At the SOGGA level, Nb3VO10 [Pm, monoclinic] (remark: doubtful: it includes the strain energy of another functional's geometry) shows an energy relative to the composition-weighted average of V2O5 and Nb2O5 in their Pmmn forms of 11.97 meV atom⁻¹.